First-principles data

1. interstitial hydrogen near the interface between SiO2 and Si(110), 3.4 Å from interface 2 into the Si, q = +1: bonded to 2 Si, q = -1: bonded to 1 Si: HSE (remark: one site in one model; a metastable level; its depth differs with its charge; this method missed its lab check) transition level above valence band of Si (+1/0) 0.93 eV, transition level below conduction band of Si (+1/0) 0.19 eV, transition level above valence band of amorphous SiO2 (+1/0) 4.53 eV, transition level below conduction band of amorphous SiO2 (+1/0) 2.95 eV, transition level above valence band of Si (0/-1) 0.85 eV, transition level below conduction band of Si (0/-1) 0.27 eV
2. near-interface Si dangling bond with three Si neighbours in La:HfO2/SiO2/Si(001), top interface SiO2/Si(001), no. 1, 0.7 Å on the Si side: r²SCAN (remark: one site in one model; the same calculation in HSE06 failed its lab check) transition level above valence band of Si (0/-1) 0.62 eV
3. interstitial hydrogen near the interface between Si3N4 and Si(001), 2.1 Å from interface 1 into the Si, q = +1: bonded to 1 Si, q = -1: bonded to 1 Si: r²SCAN (remark: one site in one model; its depth differs with its charge; the same calculation in HSE06 missed its lab check) transition level above valence band of Si (+1/0) 0.33 eV